crystal	functional	remark	dNN(V–S), q = -1 [Å]	Bader partial charge on the V atom, cell charge -1 [e]
substitutional V at the Mo site in freestanding monolayer 2H-MoS2 under 4% biaxial tensile strain	HSE06	such sites, shapes and spins missed their lab check	2.37	1.51